With HSE06, we obtain for AsP in P21/m a computed Eg (monolayer) of 2.16 eV. With r²SCAN+rVV10, we obtain for SrCoGe in P4/nmm a computed Eg (monolayer) of 0.00 eV. Calculations on CdSb2F12 in P-1 with HSE06 yield a computed Eg (monolayer) of 6.72 eV. Calculations on RhAsCl2 in P3m1 with HSE06 yield a computed Eg (monolayer) of 2.77 eV. With r²SCAN+rVV10, we obtain for BaSr2Ni in Cmcm a computed Eg (monolayer) of 0.00 eV. Calculations on VTe2 in P-6m2 with r²SCAN+rVV10 yield a computed Eg (monolayer) of 0.35 eV, a computed minimum spin-conserving direct band gap of the monolayer of 0.48 eV and a computed Eg (monolayer, with SOC) of 0.21 eV. Calculations on InSe in C2/m with HSE06 yield a computed Eg (monolayer) of 2.43 eV. Calculations on NiAu2Bi4 in R-3m with r²SCAN+rVV10 yield a computed Eg (monolayer) of 0.00 eV.